Calculated properties

Hf₂ZrTiS₂Se₆ (Cm, No. 8) by DFT-r2SCAN (remark: doubtful: it includes the strain energy of another functional's geometry) => excess enthalpy over a mechanical mixture of C2/m HfZrSSe₃ and C2/m HfTiSSe₃ 3.505 meV per atom